First-principles data

A H interstitial (Hᵢ) in monoclinic InGaZnO₄ (indium gallium zinc oxide) in P2/m, #10 (Ga and Zn ordered in rows, charge +1, C1 but nearly Cs symmetry, local vibrational mode: the highest of 3, mainly a stretch of O-H) was studied in r²SCAN, where its harmonic wavenumber ν̃ equals 3652 cm-1, its harmonic frequency with the defect's H replaced by D equals 2652 cm-1 and its harmonic LVM frequency with one ¹⁶O located 0.97 Å from the defect H replaced by ¹⁸O equals 3642 cm-1.